Within DFT-r2SCAN, La3Ge6N11 (space group P4bm) is found to have a polaronic hole mass of 4.5 m_0.

Within r2SCAN+U, Sr5Co3F19 (space group Cc) is found to have a 3d orbital population per Co atom (occupied states) of 6.6, a cobalt 3d band centre (filled states only, valence band top at zero) of -4.45 eV, a 2p orbital population per F atom (occupied states) of 5.7 and a fluorine 2p band centre (filled states only, valence band top at zero) of -2.04 eV.

Within r2SCAN+U, a random alloy of CaV0.375Sn0.625O3 (space group Pnma) is found to have a spin magnetisation per atom of 0.00 μB/atom and an excess volume relative to Vegard's law of 0.5 %.

Within r2SCAN+rVV10, AgAu2F12 (space group P-1) is found to have a Vzz(Au) of -9.75 ×10²¹ V/m², an asymmetry parameter of the electric field gradient at Au of 0.48, an abs(CQ) for Au of 129 MHz and a position of the highest-frequency peak in the gold NQR spectrum of 66.9 MHz.

The 193Ir Mössbauer spectrum of BaIrSn2Ge (space group I4mm) was studied in DFT-r2SCAN, where its Ir quadrupole splitting equals -0.27 mm/s, its Vzz(Ir) equals -1.78 ×10²¹ V/m² and its asymmetry parameter of the electric field gradient at Ir equals 0.00.

Within DFT-r2SCAN, recoil-free γ-ray resonance absorption by iridium-193 in Ti3Mn2Ir (space group P4/mmm) is found to have an Ir quadrupole splitting of -1.63 mm/s, a Vzz(Ir) of -10.6 ×10²¹ V/m² and an asymmetry parameter of the electric field gradient at Ir of 0.00.

Within r2SCAN with spin–orbit coupling, VMnRu2 (space group P4/mmm) is found to have a μ_orb of Mn (spins ∥ c) of 0.016 μB and a m_orb(Mn) for M ∥ [110] of 0.023 μB.

CaAuZn2Si (space group I4mm) was studied in DFT-r2SCAN, where its abs(CQ) for Au equals 273 MHz and its position of the highest-frequency peak in the gold NQR spectrum equals 137 MHz.

Sr2IrN (space group I-42d) was studied in r2SCAN+rVV10, where its abs(CQ) for Ir equals 1137 MHz and its position of the highest-frequency peak in the iridium NQR spectrum equals 569 MHz.

Conduction electrons in Sm3TlC (space group Pm-3m) was studied in DFT-HSE06, where its thermoelectric power at 900 K and a carrier density of 1e+18 cm⁻³ equals 22 uV/K, its thermoelectric power at 900 K and a carrier density of 1e+19 cm⁻³ equals 20 uV/K, its thermoelectric power at 900 K and a carrier density of 1e+20 cm⁻³ equals -5 uV/K and its thermoelectric power at 900 K and a carrier density of 1e+21 cm⁻³ equals -96 uV/K.

Within DFT-r2SCAN, TiV6Sn6 (space group P6/mmm) is found to have a μ_0M_s of 0.024 T and a spin polarisation P(EF) of 30 %.

Within HSE06 with spin–orbit coupling, conduction electrons in Sr2Ti7O16 (space group R-3) (remark: The electrons are so heavy that they may hop rather than move in bands, which the calculation assumes) is found to have a max. power factor/τ (T = 600 K) of 28 ×10¹⁰ W/(m K² s) and a max. power factor/τ (T = 900 K) of 29 ×10¹⁰ W/(m K² s).

TaPdPtCu (space group I-4m2) was studied in DFT-r2SCAN, where its Vzz(Pt) equals -9.65 ×10²¹ V/m² and its asymmetry parameter of the electric field gradient at Pt equals 0.00.

Within r2SCAN with HSE06 band edges, Cu on Nb's site in CuNbO3 (space group P21/c) (in the growth that favours it most) (remark: further charges may be stable) is found to have a formation energy (EF = Eg/2) of 0.39 eV.

Within DFT-r2SCAN, Cu3Zn(OH)6Cl2 (space group R-3m) (at 300 K) is found to have a median τph (heat carriers) of 11 ps.

Recoil-free γ-ray resonance absorption by ruthenium-99 in La2FeRuAs2O2 (space group P-4m2) was studied in DFT-r2SCAN, where its e²qQ for Ru equals 0.18 mm/s and its Vzz(Ru) equals 2.29 ×10²¹ V/m².

A W vacancy (V_W) in Tb3WO6(BO3) (space group P63) (in the growth that favours it most) was studied in r2SCAN with HSE06 band edges (remark: further charges may be stable), where its E_form at the VBM (q = -2) equals 11.33 eV, its E_form at the VBM (q = -3) equals 14.81 eV, its E_form at the VBM (q = -4) equals 17.72 eV and its E_form at the VBM (q = -6) equals 24.52 eV.

Within DFT-r2SCAN, MnIr3 (space group Pmmn) is found to have an asymmetry parameter of the electric field gradient at Mn of 0.28.

Li2MnIrO6 (space group C2) was studied in r2SCAN with spin–orbit coupling, where its orbital moment per Mn atom for M ∥ [0.17 0 1] equals -0.020 μB, its orbital moment per Ir atom for M ∥ [0.17 0 1] equals -0.028 μB, its orbital moment per Mn atom for M ∥ [1 0 0.10] equals -0.019 μB and its orbital moment per Ir atom for M ∥ [1 0 0.10] equals -0.010 μB.

SrCa2CrF8 (space group Pmmm) was studied in r2SCAN with spin–orbit coupling, where its Cr orbital moment for magnetization along the b axis equals -0.016 μB.

The 193Ir Mössbauer spectrum of Li2IrPtCd2In2 (space group P-4m2) was studied in DFT-r2SCAN, where its Ir quadrupole splitting equals -0.19 mm/s, its Vzz(Ir) equals -1.23 ×10²¹ V/m² and its asymmetry parameter of the electric field gradient at Ir equals 0.00.

Within r2SCAN with HSE06 band edges, substitutional K on the Ba site (K_Ba) in BaMo3O10 (space group P21/c) (in the growth that favours it most) (remark: further charges may be stable) is found to have an E_form at the VBM (q = +3) of -2.73 eV, an E_form at the VBM (q = +1) of 0.28 eV and an E_form at the VBM (q = -1) of 2.84 eV.

a vertical lead iodide/molybdenum ditelluride heterostructure of monolayers was studied in HSE06 with a spin-orbit shift, where its theoretical band gap Eg of MoTe2 equals 1.367 eV and its theoretical band gap Eg of PbI2 equals 2.450 eV.

K7CaGd2B15O30 (space group R32) was studied in r2SCAN with spin–orbit coupling, where its MAE/V equals -0.012 MJ/m³ and its magnetocrystalline anisotropy (MCA) equals -0.030 meV per magnetic atom.